First-principles data

HSE06 at r2SCAN's lattice gives the (N_C–N_C) defect complex in diamond (C) (0 charge state, D_3d symmetry) a d_avg(N–C) for the second of two defect N atoms (3 C neighbors) of 1.443 Å and an average distance between one of the two defect N atoms and 3 neighboring C atoms of 1.443 Å.